Relaxed structures from a DFT study of these cases:
- a Ge dangling bond (backed by two Ge and one O) with added O near the interface of GeO2 on Ge(001)
- a Ge dangling bond (backed by two Ge and one O) near the interface of GeO2 on Ge(001)

They can include metastable forms and reference structures, such as a clean host or a free molecule. Learned potentials proposed many of the starting structures, and made any amorphous part.

A periodic cell (Ge124H5O64, net moment 1 μB), relaxed in r2SCAN:
193
Lattice="11.3532 0 0 0 11.3532 0 0.4811 -0.3806 28.5721" pbc="T T T"
H 4.333 9.313 0.041
O 10.722 10.218 0.079
O 4.993 4.923 0.159
O 5.799 0.492 0.543
O 3.187 2.857 0.842
O 8.648 8.265 0.79
H 11.155 5.404 0.99
Ge 7.185 1.32 1.3
Ge 1.994 7.45 1.251
Ge 1.988 1.673 1.431
Ge 9.831 9.47 1.407
Ge 4.29 4.067 1.538
Ge 10.187 4.358 1.536
Ge 3.851 9.18 1.469
Ge 7.489 7.152 1.625
Ge 0.218 8.375 2.741
Ge 3.057 11.192 2.701
Ge 8.61 11.201 2.672
Ge 0.197 2.766 2.767
Ge 5.925 2.787 2.822
Ge 2.931 5.669 2.751
Ge 5.75 8.38 2.832
Ge 8.756 5.623 3.019
Ge 10.084 1.284 4.098
Ge 4.495 1.27 4.16
Ge 1.561 4.22 4.207
Ge 1.547 9.9 4.17
Ge 7.194 9.871 4.182
Ge 7.274 4.183 4.299
Ge 4.411 6.939 4.263
Ge 10.223 7.035 4.314
Ge 3.039 2.75 5.548
Ge 0.13 -0.073 5.606
Ge 8.727 2.721 5.61
Ge 2.992 8.454 5.595
Ge 8.686 8.476 5.596
Ge 5.866 -0.074 5.674
Ge 0.218 5.591 5.73
Ge 5.828 5.568 5.702
Ge 1.585 1.362 6.984
Ge 7.277 7.046 7.025
Ge 4.417 9.852 7.039
Ge 7.3 1.344 7.064
Ge 4.415 4.138 7.073
Ge 10.112 4.156 7.063
Ge 1.632 7.044 7.086
Ge 10.082 9.878 7.058
Ge 2.996 -0.055 8.427
Ge 8.685 5.619 8.44
Ge 8.699 -0.057 8.512
Ge 0.201 2.759 8.47
Ge 5.871 2.757 8.483
Ge 3.035 5.606 8.501
Ge 5.855 8.449 8.467
Ge 0.171 8.455 8.471
Ge 4.416 1.347 9.863
Ge 10.142 1.361 9.912
Ge 1.595 4.191 9.901
Ge 7.277 4.223 9.872
Ge 4.463 7.031 9.913
Ge 10.104 7.022 9.874
Ge 1.597 9.89 9.869
Ge 7.258 9.872 9.899
Ge 0.207 -0.067 11.337
Ge 5.812 -0.059 11.303
Ge 3.033 2.778 11.317
Ge 8.736 2.85 11.287
Ge 5.871 5.605 11.347
Ge 11.519 5.61 11.315
Ge 8.696 8.448 11.304
Ge 3.023 8.481 11.3
Ge 7.249 1.444 12.597
Ge 1.635 1.359 12.747
Ge 7.299 7.031 12.738
Ge 1.59 7.052 12.686
Ge 10.134 9.848 12.722
Ge 4.426 4.199 12.767
Ge 10.135 4.221 12.799
Ge 4.406 9.899 12.764
Ge 8.666 0.035 13.955
Ge 5.848 8.446 14.126
Ge 0.253 2.782 14.196
Ge 5.885 2.771 14.161
Ge 2.981 5.658 14.151
Ge 8.737 5.687 14.236
Ge 11.557 8.41 14.184
Ge 3.007 -0.029 14.256
Ge 7.3 9.961 15.35
Ge 10.115 1.299 15.458
Ge 4.549 1.314 15.642
Ge 1.631 4.245 15.645
Ge 7.274 4.24 15.567
Ge 4.341 7.134 15.556
Ge 1.55 9.88 15.645
Ge 10.178 7.046 15.74
Ge 9.116 9.07 16.676
Ge 8.939 2.937 16.811
Ge 10.947 10.809 16.84
Ge 3.395 3.087 16.922
Ge 5.657 5.553 16.885
Ge 5.95 -0.215 16.975
Ge 2.9 8.447 17.111
Ge 11.372 5.348 17.193
O 10.101 4.128 17.343
O 4.527 4.333 17.515
H 6.822 0.643 17.887
O 1.931 7.21 17.909
O 6.414 6.487 18.193
O 8.208 9.15 18.222
O 8.453 2.156 18.323
O 2.736 2.341 18.374
Ge 4.547 9.705 18.404
O 11.127 0.033 18.509
O 0.45 5.559 18.877
O 10.324 7.604 18.883
Ge 0.71 7.321 19.327
O 3.77 11.019 19.297
O 1.147 9.109 19.381
O 6.659 3.879 19.5
Ge 9.062 8.535 19.635
O 5.316 8.699 19.651
Ge 8.157 2.992 19.827
Ge 6.277 7.248 19.775
Ge 11.418 10.354 19.918
Ge 2.627 2.897 20.027
O 3.71 4.259 20.245
O 0.962 3.25 20.274
O 9.518 3.96 20.319
O 7.846 7.616 20.476
Ge 5.404 4.385 20.647
O 9.862 9.787 20.555
O 5.614 6.098 20.931
Ge 3.92 0.149 20.957
O 0.82 -0.004 21.121
O 7.898 1.815 21.077
O 0.902 7.152 21.113
O 3.087 1.655 21.155
Ge 10.927 3.534 21.27
O 5.589 0.477 21.387
O 3.417 10.193 21.977
Ge 6.455 1.837 22.055
O 5.739 3.435 22.074
O 10.611 2.116 22.247
O 11.125 4.809 22.41
O 5.6 8.361 22.537
Ge 11.556 0.69 22.596
Ge 11.698 6.436 22.586
Ge 4.399 9.473 23.219
O 10.321 7.272 23.354
O 10.548 10.859 23.376
O 7.584 6.272 23.62
O 1.548 0.997 23.662
O 6.88 1.572 23.713
O 3.4 3.092 23.661
Ge 6.032 7.094 23.698
O 1.64 6.29 23.767
O 4.58 6.084 23.908
H 3.899 3.8 24.088
O 3.22 8.617 24.183
O 5.045 10.772 24.199
O 7.981 10.41 24.433
Ge 9.144 6.58 24.465
Ge 3.102 6.906 24.487
Ge 6.59 0.103 24.595
Ge 2.153 2.332 24.596
Ge 9.58 -0.26 24.813
O 0.866 3.48 24.86
O 9.855 5.121 25.125
O 6.006 8.168 25.1
H 9.509 1.179 25.281
O 8.728 7.618 25.832
O 2.882 1.656 26.045
Ge 11.142 4.277 25.952
O 10.14 10.023 26.078
O 3.008 6.584 26.214
O 6.506 0.635 26.267
O 1.603 10.401 26.347
Ge 7.111 7.979 26.419
O 0.498 7.853 26.741
O 10.373 2.958 26.828
Ge 2.678 0.239 27.025
Ge 11.547 9.559 26.952
O 0.693 5.178 27.166
O 6.457 6.563 27.204
Ge 1.651 6.658 27.34
O 6.888 9.395 27.426
O 4.194 10.782 27.399
Ge 5.946 10.895 27.494
O 8.086 4.275 27.705
Ge 9.355 3.178 28.24
Ge 6.974 5.429 28.427
O 1.823 0.701 28.484
O 8.633 1.593 28.542

A periodic cell (Ge124H5O64, net moment 1 μB), relaxed in r2SCAN:
193
Lattice="11.3532 0 0 0 11.3532 0 0.4811 -0.3806 28.5721" pbc="T T T"
O 8.079 1.972 -0.002
O 4.96 4.825 0.139
H 4.274 9.31 0.055
O 5.742 0.502 0.573
O 3.131 2.827 0.827
O 8.571 8.227 0.79
H 11.081 5.411 0.941
Ge 7.138 1.313 1.342
Ge 1.99 7.416 1.279
Ge 9.748 9.464 1.346
Ge 1.959 1.631 1.439
Ge 4.242 4.021 1.54
Ge 10.143 4.364 1.546
Ge 3.821 9.17 1.489
Ge 7.43 7.118 1.648
Ge 0.166 2.759 2.746
Ge 0.176 8.393 2.678
Ge 3.033 11.184 2.727
Ge 8.576 11.184 2.671
Ge 5.882 2.781 2.845
Ge 2.918 5.643 2.762
Ge 5.713 8.37 2.845
Ge 8.723 5.623 3.037
Ge 10.048 1.288 4.087
Ge 4.462 1.27 4.184
Ge 1.528 4.21 4.2
Ge 1.498 9.896 4.158
Ge 7.161 9.868 4.186
Ge 7.238 4.186 4.311
Ge 4.376 6.932 4.275
Ge 10.194 7.066 4.29
Ge 3.006 2.759 5.547
Ge 0.096 -0.062 5.592
Ge 8.698 2.727 5.603
Ge 2.95 8.458 5.582
Ge 8.662 8.491 5.586
Ge 5.844 -0.068 5.675
Ge 0.191 5.611 5.696
Ge 5.803 5.58 5.708
Ge 1.553 1.374 6.974
Ge 10.089 4.183 7.04
Ge 7.255 7.068 7.018
Ge 4.385 9.86 7.024
Ge 7.275 1.359 7.062
Ge 4.385 4.152 7.07
Ge 1.591 7.057 7.076
Ge 10.05 9.899 7.052
Ge 2.972 -0.038 8.398
Ge 0.179 2.79 8.444
Ge 8.669 5.646 8.416
Ge 5.836 8.478 8.448
Ge 8.675 -0.031 8.501
Ge 5.848 2.778 8.468
Ge 3.011 5.637 8.477
Ge 11.487 8.475 8.455
Ge 4.392 1.363 9.84
Ge 7.268 4.253 9.845
Ge 1.576 9.909 9.837
Ge 10.119 1.401 9.889
Ge 1.577 4.226 9.877
Ge 4.447 7.059 9.888
Ge 10.055 7.061 9.875
Ge 7.229 9.91 9.895
Ge 0.193 -0.033 11.278
Ge 5.79 -0.018 11.291
Ge 3.029 2.814 11.268
Ge 8.716 2.888 11.259
Ge 5.87 5.642 11.3
Ge 11.493 5.649 11.271
Ge 3.02 8.525 11.256
Ge 8.646 8.495 11.313
Ge 7.225 1.499 12.591
Ge 1.59 7.087 12.619
Ge 1.616 1.402 12.679
Ge 4.469 4.207 12.71
Ge 10.121 9.919 12.689
Ge 10.109 4.275 12.761
Ge 7.216 7.084 12.759
Ge 4.377 9.946 12.755
Ge 8.65 0.102 13.93
Ge 2.991 5.649 14.005
Ge 11.581 2.803 14.103
Ge 11.582 8.479 14.09
Ge 3.011 0.069 14.197
Ge 5.91 2.837 14.184
Ge 8.707 5.749 14.182
Ge 5.748 8.499 14.182
Ge 7.297 10.004 15.323
Ge 10.047 1.448 15.445
Ge 1.691 4.22 15.482
Ge 1.471 10.049 15.53
Ge 4.542 1.374 15.65
Ge 7.312 4.329 15.619
Ge 4.266 6.997 15.588
Ge 10.186 7.141 15.603
Ge 9.145 9.13 16.595
Ge 10.895 10.937 16.709
O 2.973 7.41 16.785
Ge 6.013 -0.118 16.945
Ge 3.382 3.133 16.926
Ge 9.038 3.127 16.872
Ge 11.483 5.462 16.857
Ge 5.67 5.565 16.954
O 10.262 4.282 17.429
Ge 2.527 9.005 17.473
O 4.582 4.289 17.561
H 6.9 0.753 17.834
O 8.321 9.081 18.183
O 1.008 5.903 18.341
O 6.365 6.544 18.268
O 11.285 -0.014 18.41
O 8.593 2.293 18.381
O 2.598 2.497 18.383
Ge 4.59 9.896 18.427
O 1.331 8.907 18.842
O 10.03 7.017 18.983
O 3.889 -0.1 19.329
O 6.797 3.996 19.611
Ge 9.094 8.357 19.575
Ge 11.675 10.133 19.63
O 5.225 8.778 19.658
Ge 11.338 6.104 19.786
Ge 6.218 7.356 19.825
Ge 8.255 3.047 19.913
Ge 2.669 3.011 20.046
O 3.875 4.24 20.275
O 10.202 9.473 20.324
O 1.133 3.746 20.43
O 9.637 3.977 20.454
O 7.761 7.805 20.541
Ge 5.526 4.474 20.744
Ge 3.919 0.293 21.016
O 5.617 6.196 21.004
O 1.05 10.985 20.971
O 2.872 1.685 21.162
O 7.958 1.885 21.171
O 0.655 7.016 21.225
O 5.551 0.734 21.443
Ge 11.049 3.513 21.405
O 10.86 1.888 21.952
O 3.532 10.242 21.954
Ge 6.526 1.969 22.174
O 5.867 3.591 22.214
Ge 11.719 0.423 22.383
O 5.684 8.384 22.593
O 11.092 4.68 22.689
Ge 11.665 6.337 22.814
O 10.539 10.713 23.084
Ge 4.471 9.509 23.222
O 1.579 0.75 23.598
O 10.343 7.213 23.592
O 3.341 2.936 23.683
O 6.957 1.617 23.81
O 7.618 6.262 23.752
Ge 6.089 7.131 23.782
O 1.717 6.244 23.855
O 4.632 6.133 23.987
O 3.246 8.651 24.131
H 3.82 3.614 24.177
O 5.125 10.815 24.182
O 8.056 10.406 24.335
Ge 3.158 6.959 24.549
Ge 6.685 0.095 24.619
Ge 2.092 2.11 24.571
Ge 9.723 10.948 24.621
Ge 9.148 6.508 24.672
O 0.734 3.175 24.841
H 9.812 1.006 25.17
O 6.075 8.228 25.168
O 9.886 5.04 25.274
O 10.32 9.729 25.712
O 2.8 1.464 26.032
Ge 11.193 4.125 25.996
O 8.712 7.5 26.057
O 6.617 0.553 26.306
O 3.056 6.748 26.284
O 1.659 10.143 26.445
Ge 7.082 7.933 26.549
O 10.384 2.876 26.925
O 11.748 7.664 26.932
Ge 11.501 9.395 26.919
Ge 2.671 0.069 27.058
O 0.939 4.99 27.065
O 6.338 6.53 27.265
O 4.242 10.698 27.329
Ge 1.695 6.563 27.397
O 6.92 9.358 27.547
Ge 5.975 10.857 27.533
O 8.063 4.276 27.69
Ge 9.3 3.164 28.277
O 1.834 0.547 28.516
Ge 6.917 5.376 28.453
O 10.885 9.888 28.484

A periodic cell (Ge124H5O64, charge -1), relaxed in r2SCAN:
193
Lattice="11.3532 0 0 0 11.3532 0 0.4811 -0.3806 28.5721" pbc="T T T"
O 5.003 4.855 0.15
H 4.342 9.317 0.06
O 5.774 0.569 0.543
O 3.167 2.858 0.832
O 8.602 8.262 0.799
H 11.126 5.436 0.967
Ge 7.177 1.347 1.33
Ge 2.036 7.44 1.307
Ge 9.781 9.499 1.351
Ge 1.988 1.671 1.453
Ge 4.283 4.047 1.549
Ge 3.871 9.193 1.49
Ge 10.186 4.386 1.558
Ge 7.475 7.149 1.671
Ge 0.218 8.426 2.682
Ge 3.079 11.21 2.718
Ge 8.612 11.215 2.676
Ge 0.209 2.79 2.772
Ge 5.928 2.807 2.847
Ge 2.965 5.665 2.782
Ge 5.758 8.399 2.86
Ge 8.771 5.648 3.049
Ge 10.093 1.308 4.097
Ge 4.509 1.29 4.184
Ge 1.576 4.236 4.224
Ge 1.549 9.921 4.158
Ge 7.208 9.894 4.203
Ge 7.287 4.207 4.317
Ge 4.431 6.954 4.286
Ge 10.247 7.092 4.296
Ge 0.151 -0.042 5.597
Ge 8.748 2.749 5.609
Ge 3.059 2.775 5.559
Ge 3.002 8.481 5.582
Ge 8.719 8.51 5.597
Ge 5.889 -0.044 5.686
Ge 0.24 5.641 5.713
Ge 5.857 5.599 5.718
Ge 1.61 1.386 6.985
Ge 10.141 4.199 7.049
Ge 7.318 7.076 7.028
Ge 4.43 9.876 7.033
Ge 7.332 1.379 7.068
Ge 4.445 4.165 7.08
Ge 1.661 7.077 7.083
Ge 10.116 9.913 7.061
Ge 3.027 -0.023 8.422
Ge 0.235 2.804 8.446
Ge 8.723 5.647 8.439
Ge 5.891 8.486 8.44
Ge 8.738 -0.014 8.5
Ge 5.913 2.796 8.48
Ge 3.07 5.645 8.487
Ge 0.216 8.496 8.461
Ge 4.46 1.381 9.851
Ge 10.178 1.416 9.895
Ge 1.638 4.225 9.883
Ge 7.325 4.251 9.886
Ge 4.522 7.059 9.889
Ge 10.149 7.062 9.857
Ge 1.635 9.93 9.877
Ge 7.283 9.922 9.873
Ge 8.729 8.503 11.244
Ge 0.242 0.005 11.312
Ge 5.866 -0.005 11.289
Ge 3.096 2.825 11.284
Ge 8.781 2.873 11.297
Ge 0.208 5.641 11.279
Ge 5.92 5.644 11.335
Ge 3.11 8.525 11.258
Ge 7.297 1.47 12.642
Ge 1.692 7.066 12.599
Ge 1.692 1.429 12.717
Ge 7.368 7.086 12.697
Ge 10.129 9.93 12.665
Ge 4.503 4.211 12.764
Ge 10.192 4.255 12.786
Ge 4.489 9.94 12.752
Ge 8.684 0.06 14.029
Ge 0.269 8.483 13.956
Ge 3.05 5.671 14.088
Ge 5.972 8.519 14.102
Ge 3.078 0.034 14.188
Ge 0.333 2.846 14.173
Ge 5.963 2.817 14.213
Ge 8.777 5.732 14.174
Ge 10.152 1.423 15.443
Ge 4.448 7.161 15.432
Ge 1.539 9.936 15.448
Ge 10.293 7.153 15.495
Ge 7.329 9.992 15.52
Ge 7.359 4.339 15.622
Ge 1.66 4.355 15.642
Ge 4.561 1.352 15.677
Ge 9.283 9.039 16.615
Ge 11.019 10.892 16.717
Ge 9.161 3.176 16.809
Ge 2.763 8.319 16.771
Ge 3.395 3.161 16.894
Ge 5.666 5.621 16.882
Ge 11.623 5.813 17.098
Ge 5.786 11.06 17.082
O 10.388 4.348 17.164
O 1.822 6.952 17.299
O 4.569 4.364 17.502
H 6.593 0.492 18.126
O 8.865 8.201 18.125
O 8.662 2.287 18.283
O 6.3 6.545 18.273
O 11.471 0.078 18.368
O 2.724 2.443 18.374
Ge 4.149 9.59 18.356
O 11.423 5.958 18.883
O 0.593 8.841 19.293
O 3.439 10.932 19.284
O 6.725 3.886 19.495
O 4.593 8.421 19.637
Ge 11.238 10.394 19.747
Ge 8.228 3.003 19.801
Ge 5.945 7.34 19.794
Ge 8.834 8.587 19.819
Ge 2.63 2.988 20.022
Ge 11.486 7.281 19.982
O 9.51 10.195 20.055
O 1.072 3.694 20.316
O 3.817 4.245 20.287
O 9.525 4.018 20.379
O 7.208 8.414 20.358
O 9.857 7.448 20.649
Ge 5.507 4.383 20.67
Ge 3.746 0.158 20.894
O 7.895 1.747 20.967
O 5.739 6.085 21.02
O 0.728 -0.266 21.097
O 2.816 1.622 21.101
O 5.438 0.565 21.17
Ge 10.976 3.635 21.272
O 1.072 7.044 21.455
Ge 6.45 1.761 21.945
O 10.724 2.09 22.026
O 3.353 10.224 21.995
O 5.813 3.392 22.082
Ge 11.476 0.598 22.489
O 11.016 4.811 22.546
O 5.542 8.332 22.591
Ge 11.715 6.361 22.9
Ge 4.315 9.448 23.211
O 10.239 10.933 23.157
O 6.918 1.387 23.573
O 3.291 2.883 23.616
O 1.381 0.804 23.683
O 7.618 6.331 23.722
O 10.406 7.283 23.659
Ge 6.038 7.111 23.777
O 4.611 6.07 24.019
H 3.793 3.582 24.052
O 1.667 6.113 24.053
O 3.128 8.558 24.137
O 4.994 10.738 24.181
O 7.935 10.285 24.53
Ge 6.561 0.016 24.577
Ge 2.031 2.158 24.572
Ge 3.139 6.88 24.617
Ge 9.145 6.574 24.656
O 0.749 3.315 24.827
Ge 9.566 10.952 24.77
O 5.987 8.192 25.172
O 9.872 5.101 25.269
H 9.574 0.953 25.452
O 10.385 9.703 25.664
O 2.759 1.525 26.032
Ge 11.188 4.207 26.003
O 8.68 7.558 26.037
O 6.466 0.637 26.218
O 3.1 6.731 26.363
Ge 7.05 7.987 26.528
O 1.667 10.192 26.472
O 10.392 2.93 26.907
Ge 11.517 9.422 26.929
O 11.79 7.7 26.985
Ge 2.643 0.144 27.078
O 0.909 5.035 27.125
O 6.353 6.602 27.323
O 4.204 10.777 27.412
Ge 1.719 6.581 27.456
O 6.896 9.447 27.477
Ge 5.945 10.942 27.508
O 8.102 4.334 27.703
Ge 9.335 3.208 28.28
O 1.804 0.637 28.53
Ge 6.952 5.425 28.477
O 10.863 9.94 28.471
O 8.587 1.634 28.552

A periodic cell (Ge124H5O64, charge -1), relaxed in r2SCAN:
193
Lattice="11.3532 0 0 0 11.3532 0 0.4811 -0.3806 28.5721" pbc="T T T"
H 4.343 9.284 0.049
O 10.647 10.257 0.061
O 5.029 4.858 0.161
O 5.781 0.505 0.563
O 3.205 2.837 0.835
O 8.664 8.252 0.793
H 11.149 5.391 0.965
Ge 7.182 1.314 1.33
Ge 2.017 7.437 1.299
Ge 2.008 1.659 1.441
Ge 9.833 9.468 1.42
Ge 3.876 9.17 1.483
Ge 4.306 4.038 1.553
Ge 10.203 4.35 1.561
Ge 7.515 7.145 1.652
Ge 0.236 8.386 2.749
Ge 3.087 11.187 2.707
Ge 8.626 11.196 2.684
Ge 0.23 2.76 2.774
Ge 5.943 2.783 2.849
Ge 2.968 5.649 2.766
Ge 5.781 8.378 2.839
Ge 8.788 5.625 3.041
Ge 10.117 1.279 4.101
Ge 4.523 1.259 4.181
Ge 1.597 4.209 4.221
Ge 1.582 9.899 4.179
Ge 7.225 9.863 4.2
Ge 7.31 4.18 4.315
Ge 4.458 6.926 4.264
Ge 10.261 7.039 4.328
Ge 0.172 -0.066 5.608
Ge 3.077 2.746 5.558
Ge 8.774 2.722 5.608
Ge 3.048 8.45 5.576
Ge 8.731 8.479 5.604
Ge 0.266 5.594 5.73
Ge 5.874 5.569 5.712
Ge 5.906 11.275 5.681
Ge 1.629 1.364 6.997
Ge 7.328 7.048 7.033
Ge 4.461 9.842 7.041
Ge 7.355 1.341 7.057
Ge 4.465 4.133 7.077
Ge 10.165 4.156 7.062
Ge 1.707 7.042 7.068
Ge 10.137 9.88 7.062
Ge 3.048 -0.059 8.417
Ge 8.749 5.621 8.43
Ge 0.266 8.463 8.432
Ge 8.758 -0.045 8.502
Ge 0.256 2.773 8.475
Ge 5.931 2.75 8.464
Ge 3.094 5.608 8.495
Ge 5.913 8.456 8.464
Ge 4.483 1.334 9.844
Ge 10.219 7.026 9.818
Ge 10.2 1.372 9.914
Ge 1.664 4.198 9.912
Ge 7.344 4.21 9.852
Ge 4.529 7.03 9.908
Ge 1.656 9.896 9.874
Ge 7.319 9.89 9.893
Ge 8.848 8.487 11.199
Ge 0.268 -0.046 11.327
Ge 5.868 -0.049 11.302
Ge 3.109 2.756 11.288
Ge 8.791 2.852 11.282
Ge 0.235 5.631 11.307
Ge 5.951 5.593 11.306
Ge 3.104 8.495 11.281
Ge 7.302 1.461 12.62
Ge 7.501 7.02 12.566
Ge 1.728 1.343 12.749
Ge 4.52 4.158 12.728
Ge 1.657 7.093 12.672
Ge 10.184 9.893 12.72
Ge 10.208 4.219 12.786
Ge 4.484 9.893 12.774
Ge 6.125 8.455 13.895
Ge 8.699 0.058 13.991
Ge 3.064 5.628 14.03
Ge 0.322 2.772 14.16
Ge 5.961 2.785 14.205
Ge 8.8 5.7 14.18
Ge 0.309 8.519 14.153
Ge 3.063 -0.056 14.281
Ge 4.723 6.995 15.191
Ge 7.314 9.963 15.381
Ge 10.131 1.392 15.493
Ge 1.72 4.26 15.563
Ge 7.359 4.303 15.623
Ge 10.237 7.128 15.612
Ge 4.604 1.303 15.67
Ge 1.56 9.944 15.749
O 3.944 8.435 15.827
Ge 9.163 9.08 16.649
Ge 10.931 10.872 16.803
Ge 3.418 3.094 16.895
Ge 9.076 3.094 16.855
Ge 5.684 5.569 16.924
Ge 11.461 5.473 16.989
Ge 5.828 10.994 17.032
Ge 2.625 8.222 17.134
O 10.266 4.252 17.486
O 4.512 4.366 17.517
H 6.754 0.456 17.948
O 8.284 8.864 18.192
O 8.507 2.286 18.335
O 2.62 2.421 18.333
O 6.199 6.582 18.29
Ge 4.148 9.69 18.4
O 11.163 -0.015 18.532
O 0.86 5.968 18.547
O 0.732 8.78 19.252
O 3.532 11.091 19.324
O 6.651 3.973 19.553
O 9.902 6.986 19.669
Ge 11.642 7.127 19.707
O 4.957 8.755 19.724
Ge 8.845 8.38 19.765
Ge 8.123 3.038 19.853
Ge 5.957 7.352 19.854
Ge 11.268 10.228 19.869
Ge 2.523 2.941 19.988
O 0.93 3.594 20.242
O 3.696 4.202 20.254
O 9.466 3.982 20.449
O 9.712 9.71 20.508
O 7.452 7.855 20.625
Ge 5.364 4.416 20.685
Ge 3.723 0.206 20.971
O 7.798 1.811 21.047
O 5.433 6.126 21.012
O 2.738 1.645 21.142
O 0.795 11.004 21.148
Ge 10.912 3.501 21.303
O 0.924 6.946 21.33
O 5.384 0.62 21.353
O 10.679 1.946 22.044
O 3.328 10.234 22.029
Ge 6.372 1.865 22.053
O 5.721 3.49 22.127
Ge 11.559 0.524 22.545
O 11.064 4.663 22.582
O 5.517 8.354 22.592
Ge 11.646 6.279 22.816
Ge 4.311 9.476 23.239
O 10.449 10.795 23.326
O 10.275 7.194 23.466
O 3.315 2.99 23.622
O 1.49 0.86 23.674
O 6.836 1.528 23.689
O 7.53 6.256 23.693
Ge 5.981 7.096 23.75
O 4.54 6.074 23.984
O 1.596 6.181 23.98
H 3.822 3.689 24.054
O 3.122 8.588 24.17
O 4.991 10.756 24.221
O 7.935 10.381 24.458
Ge 6.544 0.079 24.604
Ge 2.09 2.221 24.584
Ge 9.078 6.522 24.572
Ge 3.079 6.896 24.586
Ge 9.553 -0.322 24.809
O 0.783 3.338 24.867
O 9.843 5.078 25.206
O 5.966 8.169 25.153
H 9.526 1.11 25.305
O 8.675 7.567 25.925
O 2.855 1.575 26.022
Ge 11.15 4.214 25.995
O 10.157 9.913 26.004
O 6.472 0.63 26.27
O 3.043 6.669 26.322
O 1.597 10.329 26.38
Ge 7.057 7.967 26.484
O 0.459 7.786 26.833
O 10.379 2.916 26.889
Ge 2.66 0.186 27.047
Ge 11.523 9.504 26.97
O 0.787 5.106 27.142
O 6.398 6.564 27.278
Ge 1.658 6.628 27.423
O 4.187 10.75 27.408
O 6.891 9.411 27.454
Ge 5.934 10.901 27.521
O 8.122 4.308 27.708
Ge 9.344 3.173 28.285
O 1.822 0.683 28.498
O 8.589 1.6 28.548
Ge 6.981 5.416 28.468
